{"formula": "CoIrW₂", "sg": "P4/mmm, no. 123", "case": "v_Ir⁰, 32-atom supercell, elemental reference states", "xc": "PET-OMat-S (machine-learned potential)", "defect formation energy [eV]": 3.6}
{"formula": "Pt₂SrSi", "sg": "P3₂12, no. 153", "case": "La_Sr, 1 out of 9", "xc": "r²SCAN+SOC", "average DOS within approximately ±0.4 eV of the Fermi level [states/eV per atom]": 0.372}
{"formula": "NiCoGeSi", "sg": "Pmm2, no. 25", "xc": "PBEsol", "remark": "without LO-TO splitting", "highest-frequency Γ mode without LO–TO splitting [cm-1]": 359}
{"formula": "In₂Ag₂SiS₆", "sg": "Cc, no. 9", "case": "Sb_Si, 1 out of 4", "xc": "SG4", "calculated HOMO-LUMO gap [eV]": 0.000}
{"formula": "chalcopyrite magnesium germanium phosphide", "case": "In_Mg, 1 out of 10", "xc": "r²SCAN+D3(BJ)", "calculated widest DOS gap near the Fermi level EF [eV]": 1.711, "calculated HOMO-LUMO gap [eV]": 0.000, "observed": "undoped MgGeP2 (sphalerite, F-43m): band gap = 2.0 eV"}
{"formula": "Ga₃NPAs", "sg": "P3m1, no. 156", "case": "v_P⁰ (site 1 of 2), 48-atom host supercell", "xc": "r²SCAN+D3(BJ)-ATM", "remark": "doubtful: the moment doesn't fit the electron count, so bands are partly filled on this k-mesh", "calculated HOMO-LUMO gap [eV]": 0.000}
{"formula": "YKTe₂ (10-10)", "sg": "R-3m, no. 166", "case": "t_film = 10.2 Å", "xc": "r2SCAN", "electron work function [eV]": 3.5}
{"formula": "ordered Zr₀.₅Ti₀.₅Ge₀.₅Si₁.₅", "sg": "C2, no. 5", "xc": "MACE-MPA-0 (machine-learned potential)", "Voigt–Reuss–Hill shear modulus [GPa]": 86.66, "Hill Young's modulus EH [GPa]": 215.2, "Poisson's ratio (Hill)": 0.242, "speed of sound (longitudinal, polycrystalline) [km s⁻¹]": 6.985, "polycrystalline transverse sound velocity [km s⁻¹]": 4.076, "elastic Debye temperature θD [K]": 537.5}